## Pt1 Ti2 in #139
SOGGA results
density of states within about 0.4 eV of the Fermi level: 0.738 states/eV per atom

## Ir1 Pd1 Sr4(001) in #15, film 12.8 angstroms in thickness
MS-B86bl results
work function: 2.4 eV

## Se (elemental selenium) in #15
rev-vdW-DF2 results
shear modulus (Hill average): 5.94 GPa
Young's modulus (Hill average): 15.12 GPa
Poisson's ratio (Hill average): 0.272
measured: Se (amorphous): Young's modulus 10.3 GPa (293 K), Poisson's ratio 0.33; Se (trigonal gray, P3121): shear modulus 6.6 GPa (polycrystal)

## Fe3 Ni2 Pt1, (110) thin film, slab thickness of about 7 Å, indexed in the ordered cell, Fe atoms nearest the surface replaced with W
DFT-r2SCAN results
work function: 4.7 eV

## Co1 Eu1 Ge3(100) in #107, film 8.5 angstroms in thickness
DFT-PBEsol results
density of states within about 0.2 eV of the Fermi level: 1.250 states/eV per atom
spin polarisation near the Fermi level: 47.40 %
largest spin moment on one atom: 6.747 μB

## As2 Cs2 In2 S1, (110) thin film, slab thickness of about 12 Å, indexed in the ordered cell, Cs atoms nearest the surface replaced with K
DFT-HSE06 results
ionization energy: 4.1 eV

## Ag1 Ga1 La4 in #124, Ba dopant on a La site, 1/16 substitution
DFT-HSE06 results
density of states within about 0.4 eV of the Fermi level: 1.000 states/eV per atom

## Sc2GaAlN4 in P2/m, Cd substituting for Al, 1 in 4
DFT-HSE06 results
remark: doubtful: it includes the strain energy of another functional's geometry
substitution energy: 6.2 eV

## W2IrPt in P4/mmm, neutral Pt vacancy, 36-atom cell, from the pure elements
DFT-HSE06 results
remark: doubtful: it includes the strain energy of another functional's geometry
formation energy: 3.5 eV

## Cl4 Cs2 O2 Ru1 in #139
DFT-PBEsol results
remark: without LO-TO splitting
highest zone-center phonon frequency: 894 cm-1

## MnCo in Pmma, (100) surface, 7.8 Å film
DFT (LDA) results
density of states within about 0.2 eV of the Fermi level: 1.437 states/eV per atom

## Lu2 Pt1(010) in #62, film 6.9 angstroms in thickness
DFT-HSE06 results
calculated band gap: 0.0 eV

## In1 S6 Sb3 in #36
DFT (LDA) results
remark: doubtful: it includes the strain energy of another functional's geometry
formation energy: -0.3 eV/atom

## Cu2 Hf1 Se3 in #11
DFT (LDA) results
remark: doubtful: it includes the strain energy of another functional's geometry
formation energy: -0.7 eV/atom

## Cu12 Ga1 In1 Sn2 in #187
MACE-MPA-0 (machine-learned potential) results
elastic constant C44: 38.88 GPa
highest zone-centre vibration of the computed cell: 209.1 cm⁻¹
energy of mixing from Cu6InSn and Cu6GaSn in the P-6m2 structure: 2.048 meV/atom
Poisson's ratio (Hill average): 0.347
longitudinal speed of sound in a polycrystal: 4.318 km/s
transverse speed of sound in a polycrystal: 2.092 km/s

## scheelite-type zirconium orthosilicate, As dopant on a Si site, 1/4 substitution
DD-r²SCANH results
calculated gap between filled and empty levels: 2.821 eV
net spin moment of the cell: 1 μB
largest spin moment on one atom: 0.195 μB